Simulation summary

Compound  Symmetry  System  Method  E(3+/2+) - E<sub>VBM</sub> [eV]  E<sub>CBM</sub> - E(3+/2+) [eV]  E(2+/+) - E<sub>VBM</sub> [eV]  E<sub>CBM</sub> - E(2+/+) [eV]  E(+/0) - E<sub>VBM</sub> [eV]  E<sub>CBM</sub> - E(+/0) [eV]
orthorhombic ordered Sr<sub>2.5</sub>Ca<sub>0.5</sub>AlO<sub>4</sub>F  Fmm2  V<sub>Al</sub>  r²SCAN with HSE06 band edges  0.49  5.50  1.10  4.89  1.16  4.84